Task: estimate the GGA-PBE result for trigonal Hf4ZrTa5Si6 (P3, #143) (biaxial ε∥ = +1.2%, (0001) plane).
Answer: density of states within about 0.4 eV of the Fermi level 0.649 states/eV per atom

Task: estimate the GGA-PBE result for Ge3Si5C4 (Pm) (-0.8% biaxial strain in the (100) plane).
Answer: density of states within about 0.4 eV of the Fermi level 0.180 states/eV per atom and mean in-plane stress, positive in tension -1.466 GPa

Q: What does GGA-PBE give for hexagonal BaScIr6Si4 (P6/mmm, #191) (remark: doubtful)?
A: The density of states within about 0.4 eV of the Fermi level is 0.333 states/eV per atom.

Q: What does GGA-PBE give for monoclinic VNb2TaO8 (P2/m, #10) ([100] axis strained uniaxially by -2%) (remark: doubtful)?
A: The density of states within about 0.4 eV of the Fermi level is 0.583 states/eV per atom, the largest spin moment on one atom is 0.149 μB and the energy relative to the unstrained cell is 1.974 meV/atom.

Q: What does r²SCAN give for trigonal Ti2W2AlC3 (P3m1, #156) ([0001] axis strained uniaxially by -1%)?
A: The density of states within about 0.4 eV of the Fermi level is 0.276 states/eV per atom, the energy relative to the unstrained cell is 1.297 meV/atom and the uniaxial stress, positive in tension is -3.314 GPa.

Q: What does GGA-PBEsol give for orthorhombic ScTaNi2Ga2 (Pmc2_1, #26)?
A: The density of states within about 0.4 eV of the Fermi level is 0.694 states/eV per atom.

Q: What does GFN1-xTB (tight binding) give for TaWMo2Se8 (Cm) (+2.25% uniaxial strain along [001], other dimensions held)?
A: The density of states within about 0.4 eV of the Fermi level is 0.303 states/eV per atom, the energy relative to the unstrained cell is 4.264 meV/atom and the uniaxial stress, positive in tension is 3.135 GPa.

Task: estimate the GGA-PBE result for trigonal Hf8Mo4CN3 (P-3m1, #164).
Answer: density of states within about 0.4 eV of the Fermi level 0.868 states/eV per atom